r2SCAN+rVV10 run on Pd5B2(201)/BaAl2O4(0001) interface finished: minimum distance across the interface d_min = 2.20 Å, dipole-induced potential shift at the interface = 0.61 eV
r2SCAN+rVV10 run on CoPt(101)/NbBO4(110) interface finished: minimum distance across the interface d_min = 1.94 Å
r2SCAN+rVV10 run on Nb(100)/ScAlN2(010) [wurtzite (10-10)] interface finished: minimum distance across the interface d_min = 2.08 Å, dipole-induced potential shift at the interface = 1.67 eV
r2SCAN+rVV10 run on ScSi(010)/InGaAs2(100) [zincblende (110)] interface finished: minimum distance across the interface d_min = 2.59 Å, dipole-induced potential shift at the interface = -1.66 eV